First-principles data

formula, symmetry, system, theory, density [g/cm³], mean distance to the nearest neighbour [Å], shortest distance from Al to its first shell of neighbours [Å], longest distance from Al to its first shell of neighbours [Å], strain normal to the (001) plane [%], expt.
zinc-blende AlAs, F-43m, -2.25% biaxial strain in the (001) plane, DFT (PBEsol), 3.795, 2.439, 2.439, 2.439, 2.198, unstrained AlAs (F-43m): density 3.79 g/cm³ (298 K)